DFT results

Zr₄Pt₂Pd₂Al₃Ga [#44]
functional: PBEsol
density of electronic states g(E) within roughly 0.4 eV on either side of the Fermi level: 0.575 states/eV per atom
enthalpy of mixing ΔH_mix from the P-6m2 end members Zr₂PtPdGa₂ and Zr₂PtPdAl₂: 2.390 meV per atom

LaPtGe₂ [#11], Ga_Ge defect (3-fold site), 1/16 substitution
functional: PBEsol
density of electronic states g(E) within roughly 0.4 eV on either side of the Fermi level: 0.398 states/eV per atom

Ta₈Pt [#139]
functional: TM
density of electronic states g(E) within roughly 0.4 eV on either side of the Fermi level: 0.842 states/eV per atom

orthorhombic ruthenium diboride
functional: PBEsol
density of electronic states g(E) within roughly 0.4 eV on either side of the Fermi level: 0.257 states/eV per atom

TiIr₄Zn₂Ga [#123]
functional: SOGGA
density of electronic states g(E) within roughly 0.4 eV on either side of the Fermi level: 0.204 states/eV per atom

Mo3Ru [Pm-3n], Co substituting for Ru, 25% Co
functional: HSE06
density of electronic states g(E) within roughly 0.4 eV on either side of the Fermi level: 0.741 states/eV per atom
spin polarization near the Fermi level: 2.91 %
M_tot per cell: 4.303 μ_B
largest local magnetic moment (spin contribution): 2.269 μ_B

Sr7In3O2 [P2/m], neutral Sr vacancy (site 4 of 4), 24-atom cell
functional: LDA
density of electronic states g(E) within roughly 0.4 eV on either side of the Fermi level: 0.534 states/eV per atom

Y₂PdAu₃Ga₄ [#115]
functional: r2SCAN
density of electronic states g(E) within roughly 0.4 eV on either side of the Fermi level: 0.435 states/eV per atom

Ta₅V₅Ge₆ [#38], Ga_Ge defect (site 2 of 4), 1/12 substitution
functional: r²SCAN+SOC
density of electronic states g(E) within roughly 0.4 eV on either side of the Fermi level: 0.576 states/eV per atom

Ta₂Ti₆Si₅Ge₃ [#6]
functional: rev-vdW-DF2
density of electronic states g(E) within roughly 0.4 eV on either side of the Fermi level: 0.594 states/eV per atom

TaNbMo₂Se₈ [#8]
functional: MS-B86bl
density of electronic states g(E) within roughly 0.4 eV on either side of the Fermi level: 0.519 states/eV per atom

TiMo5PtAl [Pmm2], neutral Al-on-Ti antisite, 32-atom cell
functional: SOGGA
density of electronic states g(E) within roughly 0.4 eV on either side of the Fermi level: 0.879 states/eV per atom